Computed values

Task: estimate the r2SCAN+rVV10 result for La_Hf at the 180° domain wall on (010) in polar orthorhombic HfO2 (space group Pca2_1) (tetragonal pattern kept, polar layers in register, -2% biaxial strain across the polar axis, charge -1, defect at (0, 0, 0) of the non-polar parent cell, one defect per 52 Å² of wall, wall moving with O staying in its cation tetrahedron) (remark: not checked against measurements).
Answer: Eb of the pristine domain wall (same wall area) 0.163 eV

Q: What does PBEsol ΔSCF on r2SCAN+rVV10 geometries give for an O atom (in C4H8O; bonded to C, and to Si of the surface) of reacted butanal (turned into C5H11O (with CH3 from the slab, on Si)) on amorphous SiO2 with surface densities of 2.1 OSi(CH3)3 and 2.1 OH per nm² (adsorbate coverage of 0.69 per nm²) (remark: its lab check passed, but had no case like this; one small patch, and a learned potential made the glass; the surface is metastable, as it has a lower form; other products may be lower)?
A: The binding energy Eb of the oxygen 1s level with respect to the vacuum level of the surface without adsorbates (calibrated to one measured line) is 536.61 eV and the O 1s BE shift from the substrate signal is -0.94 eV.

Task: estimate the rev-vdW-DF2 result for the surface reaction W(CH3)6* → W(CH2)(CH3)5* + H* on silicon-terminated tetragonal WSi2(112) precovered with 3.2 N(CH3)2/nm² (slab cell with a surface area of 1.24 nm²) (remark: this method missed its lab check on clean surfaces' barriers).
Answer: activation energy (Ea) relative to the adsorbed reactant state 1.39 eV and transition-state energy referenced to the vapour-phase reactant 0.79 eV

Q: What does r2SCAN with a full core hole give for an O atom (neighbours Ga at 1.84 Å (which has 4 O), Ga at 1.90 Å (5 O), Ga at 1.98 Å (6 O)) in amorphous In-Ga oxide (In:Ga = 1:5) (defect-free, quenched sample 1, 1 eV broadening, energy scale calibrated to ZnO's measured peak) (remark: such values missed their lab check; a learned potential made the glass)?
A: The oxygen K-edge photoabsorption onset (defined by σ reaching 0.25 Mb) is 532.38 eV, the centroid energy of the O K-edge absorption spectrum between 528 and 548 eV is 539.14 eV, the oxygen K-edge absorption peak energy (1st of 3 peaks) is 535.2 eV, the E_peak (O K-edge XAS, 2nd of 3 peaks) is 539.6 eV and the energy of the 3rd of 3 peaks in the O K-edge XAS spectrum is 541.7 eV.

Task: estimate the r2SCAN-D4//ωB97X-D3(BJ) result for the gas-phase silylation Mo(N(CH3)2)4 + SiH2Cl2 → Mo(N(CH3)2)3(SiHCl2) + HN(CH3)2 (remark: not checked against measurements; part of the path wasn't followed, so the barrier may be higher).
Answer: enthalpy change at 298 K from the separated reactants to the singlet activated complex of step 2 of 2 97.1 kJ/mol

Q: What does r2SCAN-D4//rev-vdW-DF2 give for the sublimation 1/2 Hg2(S2CNEt2)4(s) → HgC10H20N2S4(g) (2 formula units per primitive cell of the P21/c molecular crystal) (remark: the same calculation in rev-vdW-DF2 missed its lab check on differences between like compounds)?
A: The electronic energy change on sublimation (no vibrational terms) is 151.2 kJ/mol and the subl. enthalpy (298 K, ΔE_static − 2RT approximation) is 146.3 kJ/mol.

Q: What does HISS give for Al on the N site in w-AlN (μ_tot(q = 0) = 2 μB, μ_tot(q = -1) = 1 μB) (remark: from an extrapolated curve; such barriers missed their lab check, and real ones can be far lower)?
A: The classical electron-capture energy barrier from the crossing of the configuration-coordinate curves, initial charge 0 is 0.64 eV.

Q: What does PBEsol ΔSCF on r2SCAN+rVV10 geometries give for a C atom (bonded to 3 H and C, and to Ru of the surface) of intact adsorbed Mo(NtBu)2(NMe2)2 on Ru(0001), with a quarter layer of O in hcp hollows (2×2) (coverage 0.57 per nm²) (remark: not checked against measurements)?
A: The core-level C 1s binding-energy shift (relative to C bonded to 3 H and C in gaseous Mo(NtBu)2(NMe2)2, after adding the adsorbate-free surface's work function) is -0.36 eV.

Q: What does r2SCAN with a full core hole give for the mean spectrum of 8 random O atoms in low-density amorphous structure of InGaZnO4 at 4.75 grams per cubic centimetre (defect-free, melt-quenched sample 7, broadened by 1 eV, energy scale aligned to the experimental peak of ZnO) (remark: not checked against measurements; a learned potential made the glass)?
A: The cross-section at the top of the only O K-edge NEXAFS peak is 1.00 Mb.

Task: estimate the r2SCAN on r2SCAN+rVV10 geometries result for a surface O atom (bonded to 3 Hf, and to Ta of the adsorbate; 1.3 Å below the adsorbate-free surface's top heavy atom) beside the adsorbed product of the step O-Ta(NtBu)(NEt2)2* + H2O → O-Ta(NtBu)(NEt2)(OH)* + HNEt2 (earlier: Ta(NtBu)(NEt2)3 binds at O-H and loses NEt2 as HNEt2) on hydroxylated (-111) surface of monoclinic HfO2 with 2.3 terminal and 2.3 bridging OH groups per nm² (adsorbate coverage of 0.76 per nm²) (remark: the product may have lower forms).
Answer: ground-state q_Bader(O) -1.33 e and final-state Bader charge of O, including the core-hole charge -0.82 e

Task: estimate the LAK on r2SCAN geometries result for a Ga atom (with a share of the trapped electrons; neighbours O at 1.85, 1.93 and 2.05 Å; nearest metal Zn at 2.54 Å; 1.77 Å from the defect) at an O vacancy holding one H (charge -1; as H on metal; the missing O was bonded to 2 Ga and 2 Zn; nearest metals Ga at 1.8 Å, Zn at 2.1 Å, Zn at 2.1 Å, Ga at 2.4 Å and Ga at 3.3 Å) in a-Ga-Zn-O (cation ratio Ga:Zn = 2:1) (remark: such values missed their lab check; a learned potential made the glass; metals trap two of the electrons; includes a lasting rearrangement of the glass).
Answer: quadrupole interaction constant C_Q of the ⁷¹Ga nucleus 29.9 MHz and ηQ 0.84

Q: What does PW6B95-D3(BJ)//ωB97X-D3(BJ) give for the product complex of the gas-phase silylation Sc(acac)3 + SiH4 → Sc(SiH3)(acac)2 + Hacac (singlet; Hacac: acetylacetone (enol), acac: acetylacetonate) (remark: not checked against measurements)?
A: The relative enthalpy ΔH at 298 K (isolated reactants taken as zero) is 169.9 kJ/mol.